First-principles data

[ωB97M-V//ωB97X-D3(BJ)] the gas-phase dissociation GaCl3(PMe3) → GaCl2(PMe3) + Cl (remark: not checked against measurements): bond dissociation energy at 0 K = 4.48 eV